{"formula": "non-crystalline In–Ga–Zn oxide with [In]:[Ga]:[Zn] = 1:3:6", "case": "O atom (bonded to 1 In, 1 Ga and 2 Zn; 3.09 Å from the defect) at an O vacancy (charge 0; the missing O was bonded to 1 Ga and 2 Zn; nearest metals Zn at 1.6 Å, Ga at 1.6 Å, Zn at 2.2 Å, Zn at 2.6 Å and Ga at 3.3 Å)", "xc": "LAK on r²SCAN geometries", "remark": "such values missed their lab check; a learned potential made the glass", "quadrupole coupling C_Q of ¹⁷O [MHz]": -2.44}
{"formula": "InGaZnO4 with an amorphous structure", "case": "O atom (bonded to 2 Ga and 1 Zn; 3.37 Å from the defect) at an O vacancy holding one H (charge -1; as H on metal; the missing O was bonded to 1 In and 3 Zn; nearest metals Zn at 1.7 Å, Zn at 1.9 Å, Zn at 2.6 Å, In at 3.1 Å and Ga at 3.3 Å)", "xc": "HSE06 on r²SCAN geometries", "remark": "such values missed their lab check; a learned potential made the glass; metals trap two of the electrons, and in HSE06 such forms are almost never as stable as charge +1", "quadrupole coupling C_Q of ¹⁷O [MHz]": 5.02}
{"formula": "amorphous In-Zn oxide (In:Zn = 1:3)", "case": "O atom (bonded to 1 In and 3 Zn; 3.44 Å from the defect) at an O vacancy (charge +2; the missing O was bonded to 3 In and 1 Zn; nearest metals In at 2.0 Å, In at 2.2 Å, In at 2.6 Å, Zn at 2.8 Å and Zn at 2.9 Å)", "xc": "HSE06 on r²SCAN geometries", "remark": "such values missed their lab check; a learned potential made the glass; includes a lasting rearrangement of the glass", "quadrupole coupling C_Q of ¹⁷O [MHz]": 3.83}
{"formula": "non-crystalline In–Ga–Zn oxide with [In]:[Ga]:[Zn] = 4:2:3", "case": "O atom (bonded to 3 In and 1 Zn; 2.97 Å from the defect) at an O vacancy holding one H (charge +1; as H on metal; the missing O was bonded to 2 In and 1 Ga; nearest metals Ga at 1.7 Å, In at 2.2 Å, In at 2.3 Å, Zn at 2.7 Å and Zn at 3.5 Å)", "xc": "r²SCAN", "remark": "such values missed their lab check; a learned potential made the glass", "quadrupole coupling C_Q of ¹⁷O [MHz]": -2.51, "field-gradient asymmetry η": 0.81}
{"formula": "non-crystalline In–Ga–Zn oxide with [In]:[Ga]:[Zn] = 3:1:2", "case": "O atom (bonded to 2 In and 2 Ga; 2.94 Å from the defect) at interstitial H (charge -1; as H on metal; nearest metals Zn at 1.8 Å, In at 1.9 Å, Zn at 2.5 Å, In at 2.7 Å and Ga at 3.3 Å)", "xc": "HSE06 on r²SCAN geometries", "remark": "such values missed their lab check; a learned potential made the glass; usually not the lowest form at this charge; includes a lasting rearrangement of the glass", "quadrupole coupling C_Q of ¹⁷O [MHz]": -2.32}
{"formula": "amorphous In-Ga-Zn oxide (In:Ga:Zn = 5:1:3)", "case": "O atom (bonded to 4 In at 2.10 to 2.28 Å), defect-free, quenched sample 3", "xc": "r²SCAN", "remark": "such values missed their lab check; a learned potential made the glass", "quadrupole coupling C_Q of ¹⁷O [MHz]": -2.89, "field-gradient asymmetry η": 0.22}
{"formula": "amorphous In-Ga-Zn oxide (In:Ga:Zn = 1:1:2)", "case": "O atom (bonded to 1 In and 2 Zn; 3.13 Å from the defect) at interstitial H (charge -1; as H on metal; nearest metals Zn at 1.7 Å, Zn at 1.7 Å, Zn at 2.7 Å, In at 2.9 Å and Zn at 3.0 Å)", "xc": "r²SCAN", "remark": "such values missed their lab check; a learned potential made the glass; usually not the lowest form at this charge", "quadrupole coupling C_Q of ¹⁷O [MHz]": 4.94, "field-gradient asymmetry η": 0.61}
{"formula": "non-crystalline In–Ga–Zn oxide with [In]:[Ga]:[Zn] = 2:1:2", "case": "O atom (bonded to 2 In and 1 Ga; 3.92 Å from the defect) at interstitial H (charge -1; as H on metal; nearest metals In at 1.8 Å, Zn at 1.8 Å, In at 3.0 Å, Zn at 3.1 Å and Zn at 3.2 Å)", "xc": "LAK on r²SCAN geometries", "remark": "such values missed their lab check; a learned potential made the glass; usually not the lowest form at this charge", "quadrupole coupling C_Q of ¹⁷O [MHz]": 4.91}
{"formula": "amorphous In2O3", "case": "O atom (bonded to 3 In; to 4 In without the defect; 1.99 Å from the defect) at an O vacancy (charge +2; the missing O was bonded to 4 In; nearest metals In at 2.0 Å, In at 2.4 Å, In at 2.5 Å, In at 2.7 Å and In at 3.2 Å)", "xc": "r²SCAN", "remark": "such values missed their lab check; a learned potential made the glass; includes a lasting rearrangement of the glass", "quadrupole coupling C_Q of ¹⁷O [MHz]": 4.78, "field-gradient asymmetry η": 0.74}
{"formula": "non-crystalline In–Ga–Zn oxide with [In]:[Ga]:[Zn] = 1:3:2", "case": "O atom (bonded to 1 In and 3 Zn; 3.96 Å from the defect) at an O vacancy (charge +2; the missing O was bonded to 1 In and 3 Ga; nearest metals Ga at 2.2 Å, In at 2.3 Å, Ga at 2.5 Å, Ga at 2.6 Å and Ga at 3.0 Å)", "xc": "r²SCAN", "remark": "such values missed their lab check; a learned potential made the glass", "quadrupole coupling C_Q of ¹⁷O [MHz]": 1.59, "field-gradient asymmetry η": 0.22}
{"formula": "non-crystalline In–Ga–Zn oxide with [In]:[Ga]:[Zn] = 1:2:1", "case": "O atom (bonded to 2 In and 1 Ga; 3.76 Å from the defect) at an O vacancy (charge +2; the missing O was bonded to 1 In and 2 Ga; nearest metals In at 1.8 Å, Ga at 2.1 Å, Ga at 2.9 Å, Zn at 3.2 Å and Ga at 3.3 Å)", "xc": "LAK on r²SCAN geometries", "remark": "such values missed their lab check; a learned potential made the glass", "quadrupole coupling C_Q of ¹⁷O [MHz]": 6.14}
{"formula": "amorphous In-Ga-Zn oxide (In:Ga:Zn = 2:3:1)", "case": "O atom (bonded to 1 In, 2 Ga and 1 Zn; to 1 In and 3 Ga without the defect; 2.59 Å from the defect) at an O vacancy holding one H (charge -1; as H on metal; the missing O was bonded to 1 In, 2 Ga and 1 Zn; nearest metals Zn at 1.5 Å, Ga at 1.8 Å, Ga at 2.1 Å, Zn at 2.6 Å and In at 3.6 Å)", "xc": "HSE06 on r²SCAN geometries", "remark": "such values missed their lab check; a learned potential made the glass; metals trap two of the electrons, and in HSE06 such forms are almost never as stable as charge +1; the sign means little, as η is near 1", "quadrupole coupling C_Q of ¹⁷O [MHz]": 4.62}